Calculations on rutile-structured TiO2 with 2 aluminum substituted for titanium and 1 missing oxygen atom per 8 formula units (lowest arrangement found, (110) film at 0% biaxial strain, space group Cm, the ideal rutile cell's axes a ≤ b) with PBEsol on r2SCAN+rVV10 geometries (remark: not checked against measurements) yield a mean Z*aa(Al) of 3.45 e, a mean Born effective charge Z*bb of Al of 3.45 e, an average dynamical effective charge of aluminum in the c direction of 3.51 e, a mean Z*aa(Ti) of 5.19 e, a mean Born effective charge Z*bb of Ti of 5.19 e and an average dynamical effective charge of titanium in the c direction of 6.38 e.
With PBEsol on r2SCAN+rVV10 geometries, we obtain for rutile-structured TiO2 with 2 aluminum substituted for titanium and 1 missing oxygen atom per 8 formula units (lowest arrangement found, (001) film clamped to the lattice of RuO2, space group Cm, the ideal rutile cell's axes a ≤ b) (remark: not checked against measurements) a mean Z*aa(Al) of 3.45 e, a mean Born effective charge Z*bb of Al of 3.45 e, an average dynamical effective charge of aluminum in the c direction of 3.49 e, a mean Z*aa(Ti) of 5.34 e, a mean Born effective charge Z*bb of Ti of 5.34 e and an average dynamical effective charge of titanium in the c direction of 6.38 e.